compound, case, theory, remark, Ga 2p binding energy relative to the average for gallium in the defect-free film [eV]
amorphous InGaZnO₄ (a-InGaZnO₄), "Ga atom (with a share of the trapped electrons; neighbours O at 1.84, 1.87 and 1.88 Å; nearest metal In at 2.63 Å; 5.1 Å from the defect) at interstitial H (charge -1; as a hydroxyl; nearest metals Zn at 2.3 Å, Ga at 2.3 Å, In at 2.6 Å, Ga at 2.7 Å and Ga at 3.2 Å)", r²SCAN ΔSCF, "not checked against measurements; a learned potential made the glass; it may ionize in a larger cell; metals trap two of the electrons, and in HSE06 such forms are almost never as stable as charge +1; includes a lasting rearrangement of the glass; without the cell's charged background, about 0.2 eV higher per unit of positive charge", -0.93
amorphous Ga2O3, "Ga atom (neighbours O at 1.87, 2.00, 2.05 and 2.06 Å; H at 1.52 Å; nearest metal Ga at 3.03 Å; 1.52 Å from the defect) at an O vacancy holding one H (charge -1; as H on metal; the missing O was bonded to 3 Ga; nearest metals Ga at 1.1 Å, Ga at 1.6 Å, Ga at 2.5 Å, Ga at 3.1 Å and Ga at 3.4 Å)", HSE06 ΔSCF on r²SCAN geometries, "not checked against measurements; a learned potential made the glass; metals trap two of the electrons, and in HSE06 such forms are almost never as stable as charge +1; without the cell's charged background, about 0.2 eV higher per unit of positive charge", -0.57